Calculated properties

amorphous-phase InGaZnO4, O atom (neighbours Ga at 1.93 Å (which has 4 O), Zn at 2.01 Å (5 O), Zn at 2.06 Å (4 O), In at 2.23 Å (6 O); 3.59 Å from the defect) at an O vacancy (charge +2; the missing O was bonded to 1 In and 3 Zn; nearest metals Zn at 2.0 Å, In at 2.2 Å, Zn at 2.4 Å, Zn at 2.7 Å and Zn at 3.3 Å), spectral broadening 1 eV, measured ZnO peak used as the energy calibration standard | LAK with a full core hole on r2SCAN geometries (remark: such values missed their lab check; a learned potential made the glass; includes a lasting rearrangement of the glass) | O K-edge absorption threshold (taken at a cross-section of 0.25 Mb) 532.17 eV | E_centroid (O K-edge XAS, 528–548 eV) 538.40 eV | O K-edge NEXAFS peak position (1st of 4) 534.0 eV | energy of the 2nd of 4 maxima in the oxygen K-edge X-ray absorption spectrum 537.7 eV | energy of the 3rd of 4 absorption maxima at the oxygen K edge 540.6 eV | O K-edge NEXAFS peak position (4th of 4) 543.6 eV